DFT results

According to optB86b-vdW on r2SCAN geometries, Hf substituting for Nb in niobium diboride (P6/mmm) (remark: not checked against measurements) has a solution energy (against bulk Hf and bulk Nb) of -0.90 eV.
According to RPBE//rev-vdW-DF2, SiH4 adsorbed on Si-terminated IrSi(011) (axes b < a < c) precovered with 2.5 CH2CHCH2 per nm² (1.57 nm² cell) (remark: the same calculation in rev-vdW-DF2 missed its lab check on clean surfaces) has an adsorption energy (negative if bound) of 0.17 eV.